When thermal ALD of TiSi2 on Si-terminated C49-TiSi2(021) (axes a < c < b) from TiBr4, then Si2H6 (doses: 10 Pa for 2 s then 100 Pa for 10 s, with 5 s purges) is calculated with a mean-field microkinetic model on RPBE//rev-vdW-DF2 (worse than guessing on published processes) (remark: this model missed its lab check; some by-products' volatility is assumed; no growth of TiSi2; that may be false, as this functional puts deposition too far uphill), the net areal density of Si atoms added per cycle at 100 °C is 0.00 atoms/nm², the net areal density of Ti atoms added per cycle at 100 °C is 0.00 atoms/nm², the net areal density of Si atoms added per cycle at 200 °C is 0.00 atoms/nm² and the net areal density of Ti atoms added per cycle at 200 °C is 0.00 atoms/nm².
We ran a mean-field microkinetic model on RPBE//rev-vdW-DF2 (worse than guessing on published processes) on the thermal ALD process for WSi$_2$ with W(C$_6$H$_6$)$_2$ as the first precursor and SiH$_2$Cl$_2$ as the second reactant on Si-terminated tetragonal WSi$_2$(112) (doses: 10 Pa for 2 s then 100 Pa for 10 s, with 5 s purges) (remark: this model missed its lab check; the model has no sink for the precursor's carbon, so any that stays limits growth; some by-products' volatility is assumed; saturation is unsure, as dense layers rebuild the surface; no growth of WSi2; that may be false, as this functional puts deposition too far uphill; not yet steady) and found that its net areal density of Si atoms added per cycle at 300 °C is 0.0072 atoms/nm², its net areal density of W atoms added per cycle at 300 °C is 0.00 atoms/nm², its net areal density of Si atoms added per cycle at 400 °C is 0.011 atoms/nm² and its net areal density of W atoms added per cycle at 400 °C is 0.0061 atoms/nm².